Computed values

crystal; system; method; remark; total electron-impact ionization cross section at the peak [Å²]
gaseous c-C4F8; name: octafluorocyclobutane; binary-encounter-Bethe (BEB) theory on G0W0 levels//ωB97X-D3(BJ); this method missed its lab check; 14.8